Simulation summary

* gaseous Se(NCO)2, name: bis(isocyanato)selenium: binary-encounter-Bethe (BEB) theory on G0W0 levels//ωB97X-D3(BJ) (remark: not checked against measurements) total electron ionization cross section at 70 eV 12.7 Å², total electron ionization cross section at 100 eV 12.7 Å², total electron ionization cross section at 200 eV 10.5 Å², total electron ionization cross section at 500 eV 6.38 Å², total electron ionization cross section at 1000 eV 3.92 Å²
* gaseous SeCl(OEt), name: chloro(ethoxo)selenium: binary-encounter-Bethe (BEB) theory on G0W0 levels//ωB97X-D3(BJ) (remark: not checked against measurements) total electron ionization cross section at 70 eV 15.0 Å², total electron ionization cross section at 100 eV 14.5 Å², total electron ionization cross section at 200 eV 11.4 Å², total electron ionization cross section at 500 eV 6.62 Å², total electron ionization cross section at 1000 eV 3.99 Å²
* gaseous OsS3, name: osmium trisulfide: binary-encounter-Bethe (BEB) theory on G0W0 levels//ωB97X-D3(BJ) (remark: not checked against measurements) total electron ionization cross section at 70 eV 16.9 Å², total electron ionization cross section at 100 eV 15.9 Å², total electron ionization cross section at 200 eV 12.1 Å², total electron ionization cross section at 500 eV 6.87 Å², total electron ionization cross section at 1000 eV 4.10 Å²
* gaseous SnCl3(NC4H8), name: trichloro(pyrrolidino)tin: binary-encounter-Bethe (BEB) theory on G0W0 levels//ωB97X-D3(BJ) (remark: not checked against measurements) total electron ionization cross section at 70 eV 26.4 Å², total electron ionization cross section at 100 eV 25.4 Å², total electron ionization cross section at 200 eV 19.7 Å², total electron ionization cross section at 500 eV 11.3 Å², total electron ionization cross section at 1000 eV 6.82 Å²
* gaseous MoMeCl2, name: dichloro(methyl)molybdenum: binary-encounter-Bethe (BEB) theory on G0W0 levels//ωB97X-D3(BJ) (remark: not checked against measurements) total electron ionization cross section at 70 eV 15.8 Å², total electron ionization cross section at 100 eV 15.1 Å², total electron ionization cross section at 200 eV 11.7 Å², total electron ionization cross section at 500 eV 6.78 Å², total electron ionization cross section at 1000 eV 4.08 Å²
* gaseous Ga(OMe), name: methoxogallium: binary-encounter-Bethe (BEB) theory on G0W0 levels//ωB97X-D3(BJ) (remark: not checked against measurements) total electron ionization cross section at 70 eV 8.28 Å², total electron ionization cross section at 100 eV 8.20 Å², total electron ionization cross section at 200 eV 6.83 Å², total electron ionization cross section at 500 eV 4.31 Å², total electron ionization cross section at 1000 eV 2.73 Å²
* gaseous CdF, name: cadmium monofluoride: binary-encounter-Bethe (BEB) theory on G0W0 levels//ωB97X-D3(BJ) (remark: not checked against measurements) total electron ionization cross section at 70 eV 5.89 Å², total electron ionization cross section at 100 eV 6.07 Å², total electron ionization cross section at 200 eV 5.38 Å², total electron ionization cross section at 500 eV 3.51 Å², total electron ionization cross section at 1000 eV 2.23 Å²
* gaseous GaMe2I, name: iododimethylgallium: binary-encounter-Bethe (BEB) theory on G0W0 levels//ωB97X-D3(BJ) (remark: not checked against measurements) total electron ionization cross section at 70 eV 15.1 Å², total electron ionization cross section at 100 eV 14.3 Å², total electron ionization cross section at 200 eV 11.1 Å², total electron ionization cross section at 500 eV 6.52 Å², total electron ionization cross section at 1000 eV 4.01 Å²
* gaseous TeCl(SH), name: chloro(sulfanyl)tellurium: binary-encounter-Bethe (BEB) theory on G0W0 levels//ωB97X-D3(BJ) (remark: not checked against measurements) total electron ionization cross section at 70 eV 13.1 Å², total electron ionization cross section at 100 eV 12.1 Å², total electron ionization cross section at 200 eV 8.89 Å², total electron ionization cross section at 500 eV 4.91 Å², total electron ionization cross section at 1000 eV 2.90 Å²
* gaseous CoS, name: cobalt monosulfide: binary-encounter-Bethe (BEB) theory on Hartree-Fock orbitals with an ωB97M-V threshold (remark: not checked against measurements) total electron ionization cross section at 70 eV 7.72 Å², total electron ionization cross section at 100 eV 7.43 Å², total electron ionization cross section at 200 eV 6.04 Å², total electron ionization cross section at 500 eV 3.75 Å², total electron ionization cross section at 1000 eV 2.35 Å²
* gaseous Mg(SiH3)Cl, name: chloro(silyl)magnesium: binary-encounter-Bethe (BEB) theory on G0W0 levels//ωB97X-D3(BJ) (remark: not checked against measurements) total electron ionization cross section at 70 eV 11.3 Å², total electron ionization cross section at 100 eV 10.3 Å², total electron ionization cross section at 200 eV 7.53 Å², total electron ionization cross section at 500 eV 4.13 Å², total electron ionization cross section at 1000 eV 2.43 Å²
* gaseous Ru(CO)5, name: pentacarbonylruthenium: binary-encounter-Bethe (BEB) theory on G0W0 levels//ωB97X-D3(BJ) (remark: not checked against measurements) total electron ionization cross section at 70 eV 19.9 Å², total electron ionization cross section at 100 eV 20.2 Å², total electron ionization cross section at 200 eV 17.2 Å², total electron ionization cross section at 500 eV 10.7 Å², total electron ionization cross section at 1000 eV 6.63 Å²
* gaseous AgCl(NH3), name: amminechlorosilver: binary-encounter-Bethe (BEB) theory on G0W0 levels//ωB97X-D3(BJ) (remark: not checked against measurements) total electron ionization cross section at 70 eV 13.4 Å², total electron ionization cross section at 100 eV 13.1 Å², total electron ionization cross section at 200 eV 10.6 Å², total electron ionization cross section at 500 eV 6.36 Å², total electron ionization cross section at 1000 eV 3.90 Å²
* gaseous LaCl2(NHMe), name: dichloro(methylamido)lanthanum: binary-encounter-Bethe (BEB) theory on G0W0 levels//ωB97X-D3(BJ) (remark: not checked against measurements) total electron ionization cross section at 70 eV 18.7 Å², total electron ionization cross section at 100 eV 17.8 Å², total electron ionization cross section at 200 eV 13.8 Å², total electron ionization cross section at 500 eV 7.88 Å², total electron ionization cross section at 1000 eV 4.73 Å²
* gaseous MoCl4(NH2), name: amidotetrachloromolybdenum: binary-encounter-Bethe (BEB) theory on G0W0 levels//ωB97X-D3(BJ) (remark: not checked against measurements) total electron ionization cross section at 70 eV 21.6 Å², total electron ionization cross section at 100 eV 20.7 Å², total electron ionization cross section at 200 eV 16.1 Å², total electron ionization cross section at 500 eV 9.32 Å², total electron ionization cross section at 1000 eV 5.61 Å²
* gaseous Y(NH2)(OiPr)2, name: amidodiisopropoxoyttrium: binary-encounter-Bethe (BEB) theory on Hartree-Fock orbitals with an ωB97M-V threshold (remark: not checked against measurements) total electron ionization cross section at 70 eV 25.5 Å², total electron ionization cross section at 100 eV 25.2 Å², total electron ionization cross section at 200 eV 20.4 Å², total electron ionization cross section at 500 eV 12.2 Å², total electron ionization cross section at 1000 eV 7.42 Å²
* gaseous WO2(NEt2)2, name: bis(diethylamido)dioxotungsten: binary-encounter-Bethe (BEB) theory on Hartree-Fock orbitals with an ωB97M-V threshold (remark: not checked against measurements) total electron ionization cross section at 70 eV 30.4 Å², total electron ionization cross section at 100 eV 30.3 Å², total electron ionization cross section at 200 eV 24.7 Å², total electron ionization cross section at 500 eV 14.8 Å², total electron ionization cross section at 1000 eV 9.07 Å²
* gaseous SbMe2(NHtBu), name: (tert-butylamido)dimethylantimony: binary-encounter-Bethe (BEB) theory on Hartree-Fock orbitals with an ωB97M-V threshold (remark: not checked against measurements) total electron ionization cross section at 70 eV 23.5 Å², total electron ionization cross section at 100 eV 22.6 Å², total electron ionization cross section at 200 eV 17.6 Å², total electron ionization cross section at 500 eV 10.2 Å², total electron ionization cross section at 1000 eV 6.13 Å²
* gaseous MoO2I, name: iododioxomolybdenum: binary-encounter-Bethe (BEB) theory on G0W0 levels//ωB97X-D3(BJ) (remark: not checked against measurements) total electron ionization cross section at 70 eV 12.5 Å², total electron ionization cross section at 100 eV 12.2 Å², total electron ionization cross section at 200 eV 9.77 Å², total electron ionization cross section at 500 eV 5.81 Å², total electron ionization cross section at 1000 eV 3.55 Å²
* gaseous Ni(MeCp)H, name: hydrido(methylcyclopentadienyl)nickel: binary-encounter-Bethe (BEB) theory on G0W0 levels//ωB97X-D3(BJ) (remark: not checked against measurements) total electron ionization cross section at 70 eV 18.0 Å², total electron ionization cross section at 100 eV 17.9 Å², total electron ionization cross section at 200 eV 14.9 Å², total electron ionization cross section at 500 eV 9.29 Å², total electron ionization cross section at 1000 eV 5.79 Å²
* gaseous Y(vinyl)3, name: trivinylyttrium: binary-encounter-Bethe (BEB) theory on G0W0 levels//ωB97X-D3(BJ) (remark: not checked against measurements) total electron ionization cross section at 70 eV 21.3 Å², total electron ionization cross section at 100 eV 20.3 Å², total electron ionization cross section at 200 eV 15.8 Å², total electron ionization cross section at 500 eV 9.10 Å², total electron ionization cross section at 1000 eV 5.48 Å²
* gaseous AlCl(NEtMe), name: chloro(ethylmethylamido)aluminium: binary-encounter-Bethe (BEB) theory on G0W0 levels//ωB97X-D3(BJ) (remark: not checked against measurements) total electron ionization cross section at 70 eV 18.1 Å², total electron ionization cross section at 100 eV 17.3 Å², total electron ionization cross section at 200 eV 13.3 Å², total electron ionization cross section at 500 eV 7.64 Å², total electron ionization cross section at 1000 eV 4.59 Å²